LC-ωPBE-D3(BJ)/SMD//B3LYP-D4 predicts that the aqueous SiF3-NHSi(CH3)3 + OH⁻ reaction (Si–N cleavage, SiCN cluster model) (explicit solvation by 3 further H2O, 1 mol dm⁻³ etchant, by an associative mechanism) (remark: this method missed its lab check; another path, with a much lower barrier, may be taken instead; ωB97M-V's Si-N barriers are far below those from measured etch rates) has a Gibbs energy barrier at 25 °C (largest rise from the reactants or any minimum reached first) of 45.2 kJ/mol and a log10 of the Eyring rate per bond in s⁻¹ (25 °C, 1 mol/L of etchant) of 4.9.
TASK on r2SCAN+rVV10 geometries gives a short-circuited Ir(111)/Hf0.5Zr0.5O2(111)/Ir(111) capacitor with the film in the ferroelectric Pca2_1 phase (6 cation planes thick, ordered alloy, fcc Ir strained to fit the film, abrupt single-domain model, polarization counted from cubic fluorite, with 1/2 H added for each outermost cation at its top interface, polarized toward the top interface) (remark: the same calculation in HSE06 missed its lab check) an electron barrier (interface that the polarization points away from) of 2.53 eV, an electron barrier (interface that the polarization points toward) of 2.44 eV, a hole barrier (interface that the polarization points away from) of 2.80 eV and a hole barrier (interface that the polarization points toward) of 2.90 eV.
HSE06 on r2SCAN+rVV10 geometries gives wz-AlN with Si and compensating vacancies on 6.25% and 2.08% of the cation lattice sites, respectively ((0001) film under -1% biaxial strain, one quasirandom Al44Si3N48 supercell, lowest of the unconstrained polarization-reversal paths found, 48 f.u. reversed) a calculated band gap (at the transition state) of 4.17 eV.
rev-vdW-DF2 predicts that the reaction CH2CCHCO* → CHCCHCO* + H* on Al/Ru-terminated RuAl(110) (remark: not checked against measurements) has a reaction energy (each species adsorbed separately) of -0.62 eV.
PBEsol ΔSCF on r2SCAN geometries predicts that the La_Al–O_i complex in sapphire (aluminum(III) oxide) (charge -2, atom: Al with 6 O at 1.86 to 1.92 Å, 3.3 Å from the defect) (remark: such values missed their lab check, which had only other elements) has a core-level Al 2p binding-energy shift (relative to the perfect crystal) of -0.93 eV.
optB88-vdW//rev-vdW-DF2 gives the elementary step HCHO* ⟶ CH2* + O* on a Rh(111) surface precovered with hexafluoroacetylacetonate at 1.3 nm⁻² (1.57 nm² cell, hfac: hexafluoroacetylacetonate) (remark: not checked against measurements) a reaction energy (each species adsorbed separately) of -0.13 eV.
r2SCAN+rVV10 predicts that acetic acid adsorbed on zinc-blende ZnS(110), with one H2S for each top Zn, a third of them split into SH and H (coverage 0.82 per nm², intact) has a net Bader charge on the adsorbate of -0.02 e and a vacuum level shift on adsorption of -0.44 eV.
DFT-r2SCAN predicts that near-interface C_O plus H in an a-SiO2/a-InGaZnO4 stack (2.2 Å into the a-InGaZnO4 from interface 2) (remark: one site in one model; a metastable level in HSE06; the glass itself may hold the carrier; includes a wider rearrangement of the stack; the same calculation in HSE06 missed its lab check) has a transition level above valence band of amorphous InGaZnO4 (+2/+1) of 1.29 eV.
HSE06 on r2SCAN geometries predicts that an O atom (bonded to 2 In and 2 Ga; 2.52 Å from the defect) at an O vacancy holding two H (charge 0; as two H on metals; the missing O was bonded to 1 In and 2 Ga; nearest metals Ga at 2.0 Å, Ga at 2.2 Å, In at 2.7 Å, In at 3.4 Å and In at 3.6 Å) in amorphous In-Ga-Zn oxide (In:Ga:Zn = 3:1:1) (remark: such values missed their lab check; a learned potential made the glass; the sign means little, as η is near 1) has a quadrupole coupling C_Q of ¹⁷O of 2.70 MHz.
DD-PBE0 on HSE06 geometries gives Al on Zr's site next to Cl on O's site in monoclinic ZrO2 (space group P21/c) (charge +1, spin 1/2, on the O site with 3 Zr at a mean 2.09 Å, about C1 symmetry, nucleus: O with 4 Zr at 2.14 to 2.41 Å, 2.51 Å from the atom with the most spin) (remark: this charge is never the stable one) an isotropic ¹⁷O hyperfine coupling a of -6.47 MHz, an axial ¹⁷O hyperfine coupling b (A∥ = a + 2b) of -5.15 MHz, a quadrupole coupling eQVzz/h of ¹⁷O of -1.00 MHz and a net spin on the atom (in its Voronoi cell) of 0.027 electrons.
r2SCAN ΔSCF on r2SCAN+rVV10 geometries predicts that a C atom (in C9H21O3Ti; bonded to H, O and 2 C; one of 3 alike) of the adsorbed product of the step N-H* + Ti(OiPr)4 → N-Ti(OiPr)3* + iPrOH on NH2- and NH-covered beta-phase Si3N4(0001) (6.0 and 6.0 per nm², respectively) (θ = 0.67 nm⁻²) (remark: not checked against measurements; the product may have lower forms) has a core-level C 1s binding-energy shift (relative to C bonded to H, O and 2 C in gaseous Ti(OiPr)4) of -0.96 eV and an initial-state part of the C 1s shift (relative to C bonded to H, O and 2 C in gaseous Ti(OiPr)4) of -0.13 eV.
transition-state theory on PBEsol with r2SCAN+rVV10's prefactor predicts that Sn/Ir(111) (single adatom, B step, triangular microfacet) (remark: the same calculation in r2SCAN+rVV10 missed its lab check on barriers) has a rate per path of hopping along the step's foot (25 °C) of 16000 s⁻¹, a rate per path of hopping along the step's foot (100 °C) of 660000 s⁻¹, a rate per path of hopping along the step's foot (250 °C) of 4.4e+07 s⁻¹ and a rate per path of hopping along the step's foot (400 °C) of 4.6e+08 s⁻¹.
DFT-HSE06 gives the Si_Hf–Zr_Hf complex in monoclinic hafnium(IV) oxide (charge -1, spin 1/2, about C1 symmetry, nucleus: O with 1 Si at 1.67 Å and 2 Hf at 2.11 to 2.19 Å, 1.67 Å from the atom with the most spin) an isotropic ¹⁷O hyperfine coupling a of -63.9 MHz, an axial ¹⁷O hyperfine coupling b (A∥ = a + 2b) of -8.68 MHz, a quadrupole coupling eQVzz/h of ¹⁷O of -3.36 MHz, a field-gradient asymmetry η of 0.56, a net spin on the atom (in its Voronoi cell) of 0.053 electrons and a net s spin on the atom (in its PAW sphere) of 0.007 electrons.
r2SCAN on r2SCAN+rVV10 geometries predicts that a surface O atom (bonded to Si, and to Zr of the adsorbate; level with the adsorbate-free surface's top heavy atom; one of 2 alike) beside the adsorbed product of the step O-H* + O-ZrCl3* → (O)2ZrCl2* + HCl (earlier: ZrCl4 binds at O-H and loses Cl as HCl) on SiO2(101) (α-cristobalite, single SiOH: 4.9 nm⁻²) (θ = 0.61 nm⁻²) (remark: the product may have lower forms) has a Bader charge of O (ground state) of -1.43 e and a Bader charge of O (with the core hole, counting its charge) of -0.82 e.
DFT-r2SCAN gives Al3Sc(111)/α-quartz SiO2(0001) CSL heterointerface (O-terminated SiO2) with interstitial B (1 solute per 0.87 nm², 3:4 surface unit cell match, twist angle 30°, SiO2 strain 1.7% and 1.7%) (remark: this method missed its lab check; an idealized interface, with no sites tried inside the SiO2; the partner has distorted; depends on the coverage, as the displaced atoms near their own image; the fracture surfaces are metastable; may depend strongly on the coverage; a lower structure may exist; the conductor would break within itself first; the bare oxygen-rich face may have a lower form) a Rice-Wang change in the work of separation per solute atom (negative if embrittling) (solute on the Al3Sc fracture surface) of 0.76 eV and a change in the work of separation per area (solute on the Al3Sc fracture surface) of 0.14 J/m².
HSE06 on r2SCAN geometries predicts that As on Al's site at the Al core of the 90° Shockley partial in AlAs (space group F-43m) (Burgers vector 1/6⟨112⟩, line along ⟨110⟩, glide plane (111), core structure: glide set, with the double-period reconstruction, one defect per 16.1 Å of line) (remark: the same calculation in r2SCAN missed its lab check in Si; includes the potential of a charged line, which depends on the cell) has a binding energy to the dislocation (positive if they attract, Fermi level 0.94 eV above the valence band) of 2.20 eV and a binding energy to the dislocation (positive if they attract, Fermi level 1.68 eV above the valence band) of 1.54 eV.
r2SCAN+rVV10//rev-vdW-DF2 gives the reaction Cu(P(CH3)3)(Cp)* → Cu(cyclo[CCHCHCHCH])(P(CH3)3)* + H* on Al-terminated θ-CuAl2(001) precovered with 6.0 C2H5 per nm² (simulation cell of 1.83 nm² in the surface plane) (remark: the same calculation in rev-vdW-DF2 missed its lab check on clean surfaces' barriers; the barrier may be too high, as the path starts above the reactants' lowest state; the surface itself rearranges; the layer rearranges into a higher form than its reference, and a lower one may exist; the search may have missed a lower arrangement of the layer; it binds differently on the clean surface) an energy of the transition state less that on the clean surface, both relative to the gas of 2.89 eV.
HISS gives Sn on Zn's site near the interface of amorphous Al2O3 on amorphous InGaZn4O7 (2.7 Å into the amorphous InGaZn4O7 from interface 2, at a site bonded to 4 O) (remark: one site in one model; a metastable level in HSE06; not converged with the cell's size; the same calculation in HSE06 missed its lab check) a transition level above valence band of amorphous InGaZn4O7 (+1/0) of 2.02 eV.
binary-encounter-Bethe (BEB) theory on G0W0 levels//ωB97X-D3(BJ) gives gaseous SnHI3 (name: hydridotriiodotin) (remark: not checked against measurements) an electron energy at the peak of the ionization cross section of 52 eV.
DD-r2SCAN predicts that S_O in cassiterite (tin(IV) oxide) (total spin moment of 0 μB in the +2 charge state and 1 μB in the +1 charge state, with a metastable structure in the +2 charge state) (remark: one charge is never the lowest (negative U); a lower electronic state was found; one vibration describes it poorly; such values missed their lab check) has a Huang Rhys factor (charge +2, from the geometry of charge +1) of 36, an effective phonon energy (charge +2, along the +2/+1 configuration coordinate) of 62 meV and an effective phonon energy (charge +1, along the +2/+1 configuration coordinate) of 31 meV.
DFT-HSE06 gives La on Hf's site next to a vacancy of O in HfZrO4 (space group Pc) (polar orthorhombic phase, Hf and Zr in alternate (001) planes, charge -2, spin 1/2, on the O site with 2 Hf and 1 Zr at a mean 2.11 Å, about C1 symmetry, nucleus: La with 7 O at 2.33 to 2.89 Å, part of the defect, 3.53 Å from the atom with the most spin) (remark: hardly checked against measurements for such a metal; the isotropic part lacks core polarization) a principal ¹³⁹La hyperfine value (smallest in size) of -12.5 MHz, a principal ¹³⁹La hyperfine value (middle in size) of -27.9 MHz and a principal ¹³⁹La hyperfine value (largest in size) of -39.5 MHz.
LC-ωPBE predicts that the •As(Ga2As) dangling bond near the Al2O3/GaAs(001) interface with As termination (1.2 Å into the GaAs from interface 1, the upper As-terminated (001) face of GaAs against Al2O3, total charge 0, reaction: As• + HF → As-F + H) (remark: one path at one site in one model; the dangling bond's spin starts on another atom; the released atom ends up bonded, not free; an end point may not be fully relaxed; the path dips below its start; the path dips below its end; not checked against measurements) has a reaction energy (final less initial state) of 1.12 eV.
HSE06 on r2SCAN geometries gives an In atom (neighbours O at 2.09, 2.13, 2.17, 2.32 and 2.44 Å; H at 1.79 Å; nearest metal Ga at 2.98 Å; 1.79 Å from the defect) at an O vacancy holding one H (charge 0; as H on metal; the missing O was bonded to 2 In and 1 Ga; nearest metals Ga at 1.9 Å, In at 2.3 Å, Zn at 2.7 Å, In at 2.7 Å and In at 3.6 Å) in InGaZnO4 (amorphous, quench rate = 270 K/ps) (remark: a learned potential made the glass; it may ionize in a larger cell; this form is never the stable one in HSE06) a net s spin on the atom (in its PAW sphere) of 0.002 electrons, a net p spin on the atom (in its PAW sphere) of 0.003 electrons and a net d spin on the atom (in its PAW sphere) of 0.002 electrons.
DFT-r2SCAN gives Sb segregated at the Σ9 (221)[1-10] symmetric tilt grain boundary in bcc Mo (optimal segregation site, A = 0.89 nm² per solute atom) a shortest Sb-Mo distance from the solute of 2.84 Å, a Bader charge of the Sb solute of -0.34 e and a Voronoi volume of the Sb solute of 19.8 Å³.
LAK with a full core hole on r2SCAN geometries gives an O atom (neighbours Ga at 1.87 Å (which has 4 O), Zn at 1.88 Å (3 O), In at 2.07 Å (5 O); 3.83 Å from the defect) at an O vacancy (charge 0; the missing O was bonded to 2 In, 1 Ga and 1 Zn; nearest metals In at 1.8 Å, Zn at 1.9 Å, In at 2.3 Å, Zn at 3.2 Å and Ga at 3.2 Å) in amorphous mixed oxide of indium, gallium and zinc in the atomic proportions 1:3:2 (1 eV broadening applied, energy calibrant: measured ZnO peak) (remark: such values missed their lab check; a learned potential made the glass; includes a lasting rearrangement of the glass) an onset of the O K-edge absorption (where the cross-section reaches 0.25 Mb) of 531.80 eV, a centroid of the O K-edge absorption (over 528 to 548 eV) of 538.86 eV, a peak energy of the O K-edge absorption (1st of 3 peaks) of 533.5 eV, a peak energy of the O K-edge absorption (2nd of 3 peaks) of 537.5 eV and a peak energy of the O K-edge absorption (3rd of 3 peaks) of 546.9 eV.
ωB97M-V/C-PCM//B3LYP-D4 gives the reaction in which the HF2⁻ anion, accompanied by the NH4⁺ cation, splits the Si–O bond of Si(CH3)2(OH)–OSi(OH)3 (a cluster model of a low-permittivity organosilicate) in water (associative reaction path, 1 M etchant as a preformed complex, 3 added explicit waters) (remark: this method missed its lab check) a Gibbs energy of the reactant complex relative to the separated reactants (25 °C) of 4.5 kJ/mol, a Gibbs energy of the first transition state relative to the separated reactants (Si-F forms, 25 °C) of 65.3 kJ/mol, a Gibbs energy of the intermediate relative to the separated reactants (adduct, 25 °C) of 55.1 kJ/mol, a Gibbs energy of the second transition state relative to the separated reactants (Si-O breaks and H transfer, 25 °C) of 71.0 kJ/mol and a Gibbs energy of the product complex relative to the separated reactants (25 °C) of 15.0 kJ/mol.
harmonic transition-state theory on RPBE//rev-vdW-DF2 gives SiH2I2* → SiH2I* + I* on Si-terminated tetragonal WSi2(112) with 5.6 I/nm² preadsorbed (simulation cell of 1.24 nm² in the surface plane) (remark: the surface itself rearranges; the layer has a lower arrangement that the search missed; the layer rearranges into a higher form than its reference, and a lower one may exist; may include a further rebuilding of the surface; the reactant is unbound in this method, so this means little) a log10 of the forward rate constant in s⁻¹ (200 °C) of -19.4, a log10 of the forward rate constant in s⁻¹ (300 °C) of -13.8 and a log10 of the forward rate constant in s⁻¹ (400 °C) of -9.9.
harmonic transition-state theory on RPBE//rev-vdW-DF2 predicts that the elementary step SiBrI3* + * → SiI3* + Br* on Mo5Si3(110) with Si termination has a log10 of the forward rate constant in s⁻¹ (200 °C) of 7.6, a log10 of the forward rate constant in s⁻¹ (300 °C) of 8.5, a log10 of the forward rate constant in s⁻¹ (400 °C) of 9.1, a log10 of the backward rate constant in s⁻¹ (300 °C, per site at unit coverages) of 6.2 and a log10 of the reaction probability per collision from the gas (300 °C) of -3.9.
ωB97M-V//ωB97X-D3(BJ) predicts that the gas-phase ion-pair formation e⁻ + VCl3(NiPr2) → VCl2(NiPr2)⁺ (rearranged) + Cl⁻ + e⁻ (remark: not checked against measurements; a ground state's spin is unsure) has a thermochemical threshold energy at 0 K of 7.40 eV.
transition-state theory on RPBE with PBEsol's prefactor predicts that a single Ru adatom at a B step (with a triangular microfacet) of Ru(0001), with Ta in every third edge site (remark: the same calculation in r2SCAN+rVV10 missed its lab check on barriers; the added element's arrangement is assumed) has a rate per path of hopping on the terrace (25 °C) of 2.9 s⁻¹, a rate per path of hopping on the terrace (100 °C) of 790 s⁻¹, a rate per path of hopping on the terrace (250 °C) of 470000 s⁻¹ and a rate per path of hopping on the terrace (400 °C) of 1.6e+07 s⁻¹.
r2SCAN+rVV10 gives a polar Pca2_1 Hf0.5Zr0.5O2(001) slab between the O faces of two IrO2(100) electrodes shorted together (8 cation planes thick, ordered alloy, rutile IrO2 strained to fit the film, abrupt single-domain model, polarization counted from cubic fluorite, with 1/2 O added for each outermost cation at its top interface, polarized toward the top interface, reached by spontaneous reversal from the opposite polarity, planes counted from the interface that the polarization points away from) (remark: not checked against measurements) an out-of-plane polar cation-anion offset in cation plane 8 of 0.23 Å.
rev-vdW-DF2 predicts that a parallel two-layer stack with GaS (AbbA sites) below and MgCl2 (CaB sites) above (site order bottom to top, uppercase = anion, coherently strained layers) (remark: not checked against measurements) has a valence band maximum relative to the vacuum above of -6.296 eV and a conduction band minimum relative to the vacuum above of -3.908 eV.